DFT results

crystal, symmetry, case, method, result
orthorhombic Al5O3N3, Pmm2, conduction electrons, r2SCAN+SOC, highest power factor over relaxation time (300 K) 5.6 ×10¹⁰ W/(m K² s); highest power factor over relaxation time (600 K) 18 ×10¹⁰ W/(m K² s); highest power factor over relaxation time (900 K) 36 ×10¹⁰ W/(m K² s)
monoclinic NiSiO3, C2/c, -, r2SCAN+U, mean on site force constant (Ni) 201 N/m; mean on site force constant (Si) 735 N/m; mean on site force constant (O) 337 N/m